Task: estimate the PET-OMAD-S (machine-learned potential) result for ordered Hf<sub>0.5</sub>Zr<sub>0.5</sub>Ta<sub>0.5</sub>Nb<sub>0.5</sub>Sn (space group Aem2, no. 39).
Answer: volume per atom 20.6 Å3/atom

Q: What does r2SCAN+SOC give for C<sub>6</sub>H<sub>6</sub>Se<sub>6</sub> (space group P2<sub>1</sub>/c, no. 14) (remark: doubtful)?
A: The average electron effective mass is 1.96 m_0.

Q: What does optPBE-vdW give for the Hf-Mn-Au compound Hf<sub>2</sub>MnAu<sub>9</sub> (space group P4/mmm, no. 123)?
A: The magnetic moment per atom is 0.38 Bohr magnetons per atom.

Q: What does rev-vdW-DF2 give for MnI3 (space group P63/mcm) (spins parallel)?
A: The lattice parameter a is 6.874 Å, the unit-cell parameter c is 6.549 Å, the ρ is 5.399 g/cm³ and the nearest-neighbor distance averaged over all atoms is 2.760 Å.

Task: estimate the SevenNet-0 (machine-learned potential) result for BaSrCdLaTe<sub>4</sub> (space group Imma, no. 74) (Imma configuration, 100% heteroatomic pairs).
Answer: G<sub>Hill</sub> 12.65 GPa, E<sub>Hill</sub> 33.78 GPa, highest phonon frequency at q = 0 for the cell used in the calculation 114.6 1/cm, energy relative to the P2/m ordering 12.44 meV/atom, ν<sub>VRH</sub> 0.335 and longitudinal acoustic velocity (polycrystalline average) 3.013 km/s

Task: estimate the r2SCAN+D3(BJ) result for BaAs2H8 (space group C2/m).
Answer: orientationally averaged effective hole mass (harmonic average) 0.522 m_0

Q: What does SevenNet-0 (machine-learned potential) give for Ag<sub>6</sub>SeO<sub>6</sub> (space group R-3, no. 148) (remark: doubtful: it relaxed to a cell whose proportions differ from the given one's by over 8%)?
A: The volume per atom is 14.7 Å3/atom.

Q: What does HLE17 give for CrCo7 (space group P4/mmm) (remark: doubtful)?
A: The maximum local spin moment is 3.272 Bohr magnetons.